{"compound": "Zr4FeAg", "system": "(110) thin film, about 9 Å thick, with Ta for the outermost Zr", "method": "vdW-DF-cx", "density of states within about 0.2 eV of the Fermi level [states/eV per atom]": 1.144}
{"compound": "NbFeGe (001) surface", "space_group": "Pnma, no. 62", "system": "10.5 Å film", "method": "HSE03", "density of states within about 0.2 eV of the Fermi level [states/eV per atom]": 0.440, "spin polarisation near the Fermi level [%]": -9.62, "largest spin moment on one atom [μB]": 3.088}
{"compound": "Ru3PtGa4", "space_group": "R-3m", "method": "HSE", "density of states within about 0.2 eV of the Fermi level [states/eV per atom]": 0.193}
{"compound": "ZrSb", "space_group": "Cmcm", "system": "(010) surface, 15.6 Å film", "method": "mTASK", "density of states within about 0.2 eV of the Fermi level [states/eV per atom]": 0.563}